Calculated properties

As-on-Al substitution close to the Al₂O₃/In₀.₅Ga₀.₅As(001) interface, In₀.₅Ga₀.₅As cation-terminated, 1.5 Å into the amorphous Al2O3 from interface 1, the upper cation-terminated (001) face of In0.5Ga0.5As against Al2O3, at a site bonded to 4 O; hybrid DFT (HSE06) (remark: one site in one model; one charge is only metastable; includes a wider rearrangement of the stack; not converged with the cell's size; this method missed its lab check; includes rebonding); vertical trap level above E_V of In₀.₅Ga₀.₅As, charge state -2 → -1: 1.03 eV; reorganisation energy released in charge state -1 after vertical charge transition from -2: 0.50 eV; 1D configuration coordinate offset ΔQ, charge states -1/-2: 4.6 amu^½ Å
vacant P site near the interface of pseudomorphic In₀.₅Ga₀.₅As on InP(001), 5.2 Å into the InP from interface 1, site bonded to 4 In; hybrid DFT (HSE06) (remark: one site in one model; one charge is only metastable; this method missed its lab check); vertical trap level above E_V of In₀.₅Ga₀.₅As, charge state +3 → +2: 0.41 eV; reorganisation energy released in charge state +2 after vertical charge transition from +3: 0.45 eV; 1D configuration coordinate offset ΔQ, charge states +3/+2: 7.3 amu^½ Å